Simulation summary

crystal & symmetry & system & method & remark & integrated spin density summed over all Ga sites [electrons] & integrated spin density summed over all In sites [electrons] & integrated spin density summed over all Mg sites [electrons] & integrated spin density summed over all O sites [electrons] & integrated spin density summed over all Zn sites [electrons] \\
\hline
monoclinic ZnGaInO4 & P2/m & Mg on the Zn site paired with a Zn monovacancy (MgZn–VZn), Ga and Zn ordered in rows, charge -1, spin 1/2, about C1 symmetry & HSE06 & this charge is never the stable one & -0.01 & 0.00 & 0.00 & 1.01 & 0.01 \\